DFT results

O vacancy with added NH near the interface of amorphous HfO$_{2}$ on amorphous SiO$_{2}$, 1.2 Å into the a-HfO$_{2}$ from interface 1
functional: HSE06
remark: one site in one model; the passivant doesn't stay bonded at the defect; includes a wider rearrangement of the stack; an unsure charge correction; its depth differs with its charge; this method missed its lab check
Fermi level above the amorphous HfO$_{2}$ VBM at which charge states +6 and +5 have equal formation energy: 1.61 eV
Fermi level above the amorphous HfO$_{2}$ VBM at which charge states +5 and 0 have equal formation energy: 2.03 eV